First-principles data

At the GGA-PBEsol level, Ag4SnSb [P4/mmm, no. 123] shows a volume of 19.5 Å³ per atom.